DFT results

- InGaS2 in P-3m1, sheet, 1 layer: HSEsol calculated band gap 2.9 eV
- Mg2SO in I-42d, tetragonal: LDA calculated density 2.401 g/cm³, mean nearest-neighbour (NN) spacing 2.085 Å, lattice constant a 8.679 Å, lattice constant c 7.102 Å, average nearest-neighbor distance around O (CN = 4) 2.030 Å, average nearest-neighbor distance around S (CN = 4) 2.358 Å
- MgCd2S3 (magnesium cadmium sulfide) in Pmn21, orthorhombic, (100)-oriented surface, 4.1 Å film: HSE06@PBE valence band maximum below the vacuum level 6.9 eV
- CdHgSTe in P3m1: PBE lattice constant a 4.443 Å, lattice constant c 7.312 Å, calculated density 6.278 g/cm³, mean nearest-neighbour (NN) spacing 2.663 Å, average nearest-neighbor distance around Te (CN = 4) 2.831 Å
- C54 TiSi2, (001)-oriented surface, 10.6 Å film: PBE density of states within about 0.2 eV of the Fermi energy 0.591 states/eV per atom
- ordered In0.5Ga0.5BN2 in I-4, tetragonal: PET-OMat-S (machine-learned potential) V/N 9 Å3/atom
- ZrTiNbN3 (zirconium titanium niobium nitride) in Imm2, orthorhombic, neutral V_N (site 1 of 3), 30-atom cell: PBE avg. 1NN radial relaxation around the defect (+ outward, − inward) 0.058 Å, max. displacement of host atoms 0.080 Å
- Ag-Cu-Au-Sn compound AgCu2AuSn2 in I4mm, tetragonal: PET-MAD-S 1.6 (machine-learned potential) K0 84 GPa
- GaAl2B3N6 in Cm, monoclinic: PBEsol (remark: doubtful) CBM effective mass 0.42 m_0
- L11 CuNi, (11-20)-oriented surface, 7.5 Å film: PBE E_vac − EF 4.4 eV
- HfWO4 (hafnium tungsten oxide), (010)-oriented slab, about 10 Å thick ({110} on the underlying tetragonal axes), with S for the outermost O: PBEsol mean nearest-neighbour (NN) spacing 2.044 Å, thickness between the outermost atoms 10.73 Å, dNN between a substituted site and the rest of the film 2.296 Å
- GeSi7 in R3, P substituting for Si (site 1 of 3), under -1.5% of biaxial strain in the (0001) plane ({111} on the underlying cubic axes), 1 in 28: LDA (remark: doubtful: it includes the strain energy of another functional's geometry) substitution energy -0.1 eV
- ordered PbS0.5Se0.5 in P4/mmm, tetragonal, neutral V_S, 32-atom cell: PBEsol avg. 1NN radial relaxation around the defect (+ outward, − inward) -0.071 Å, max. displacement of host atoms 0.448 Å
- Mo2ZrTi2N5 (molybdenum zirconium titanium nitride) in C2/m, monoclinic: PBE (remark: doubtful: it includes the strain energy of another functional's geometry) ΔHf -1.3 eV per atom
- Ge2Sn in P-3m1, trigonal: PBE density of states within about 0.2 eV of the Fermi energy 0.155 states/eV per atom
- Y-Pt-Ga compound YPtGa in P-62m, hexagonal, (10-10)-oriented surface, 18.9 Å film: r2SCAN E_vac − EF 3.3 eV
- ZnPbSSe in P3m1, trigonal: PBE+D3(BJ) ΔHf -0.5 eV per atom
- ordered In0.4Ga0.2Al0.4Sb in R3m, rhombohedral, (11-20)-oriented surface, 6.8 Å film: PBE valence band maximum below the vacuum level 4.7 eV
- Zn3Hg3Se3Te2S in P31m, trigonal: HSE06 calculated maximum gap around the Fermi energy 0.953 eV, calculated electronic gap between occupied and empty levels 0.953 eV
- ilmenite SnCdO3 in R-3, rhombohedral: MACE-MPA-0 (machine-learned potential) V/N 14 Å3/atom
- TiVCo2Si2 (titanium vanadium cobalt silicide) in Pmn21, orthorhombic, neutral Si_Co (site 2 of 2), 24-atom cell: PBE avg. 1NN radial relaxation around the defect (+ outward, − inward) 0.125 Å, max. displacement of host atoms 0.157 Å
- InGa3TeSe3 in P3m1: PBE0 calculated maximum gap around the Fermi energy 1.849 eV, calculated electronic gap between occupied and empty levels 1.849 eV
- WC-type VN in P-6m2, hexagonal: revPBE mean Fermi velocity ⟨vF⟩ 2.503 10⁵ m/s
- chalcopyrite TlCuSe2, (110)-oriented surface, 6.2 Å film: revPBE (remark: doubtful: it includes the strain energy of another functional's geometry) surface energy γ 0.2 J m⁻²
- GeC in P-6m2, hexagonal, neutral V_Ge, 36-atom cell, Ge-rich: PBEsol defect formation enthalpy ΔHf 3.0 eV
- Na2MnCoAs2 (sodium manganese cobalt arsenide) in P-4m2, tetragonal, neutral V_Mn, 24-atom cell: optB88-vdW (remark: doubtful) density of states within about 0.4 eV of the Fermi energy 0.535 states/eV per atom, spin polarization near the Fermi level 2.87 %, total spin magnetic moment of the cell 2.216 Bohr magnetons, largest local spin magnetic moment μ_spin 2.317 Bohr magnetons
- ordered Hf0.5Zr0.5SiO4 in I-4m2, tetragonal, neutral V_Si (site 1 of 2), 36-atom cell: PBE calculated maximum gap around the Fermi energy 3.719 eV, calculated electronic gap between occupied and empty levels 0.000 eV
- BaAu2PbO4 (barium gold lead oxide) in C2/m, monoclinic, (010)-oriented surface, 7.6 Å film: SevenNet-l3i5 (machine-learned potential) surface energy γ 0.3 J m⁻²
- InSb3Se4TeS, two-dimensional (2D) nanosheet: PBEsol mean nearest-neighbour (NN) spacing 2.772 Å, thickness between the outermost atoms 7.013 Å, lattice constant a 4.011 Å, length of lattice vector b 6.888 Å, average nearest-neighbor distance around Te (CN = 6) 3.040 Å, average nearest-neighbor distance around S (CN = 6) 2.935 Å
- Ta2WS6 (tantalum tungsten sulfide) in Cm, monoclinic, two-dimensional (2D) nanosheet, 1 layer: PBE+D3(BJ) cleavage energy 0.6 J m⁻²
- NaCl-type BaS, neutral O_i, 32-atom cell, S-rich: PBEsol+D3(BJ) (remark: doubtful: it includes the strain energy of another functional's geometry) defect formation enthalpy ΔHf -1.3 eV
- Zn2TiSnO6 in R3: PET-MAD-S 1.6 (machine-learned potential) V/N 11 Å3/atom